First-principles data

Compound  System  Theory  Remark  ZPE correction [eV]
gaseous Al(EtCp)Me  name: (ethylcyclopentadienyl)(methyl)aluminium  ωB97X-D3(BJ)  -  4.804
gaseous Mo(Me-amd)⁻  septet, anion of: (N,N'-dimethylacetamidinato)molybdenum  ωB97X-D3(BJ)  a ground state's spin is unsure  3.523